Calculated properties

Compound  Symmetry  Case  Functional  Remark  ¹⁷O Fermi contact term [MHz]  ¹⁷O anisotropic HFCC A_aniso (A∥ = A_iso + 2A_aniso) [MHz]  ¹⁷O quadrupole coupling constant [MHz]  net spin within the atom's Voronoi cell [electrons]
monoclinic HfO2  P21/c  Si on Hf's site next to interstitial Li, charge 0, spin 1/2, about C1 symmetry, nucleus: O with 1 Si at 1.64 Å and 2 Hf at 2.10 to 2.18 Å, 1.64 Å from the atom with the most spin  DD-PBE0 on HSE06 geometries  this charge is never the stable one  -40.9  -9.52  -2.86  0.054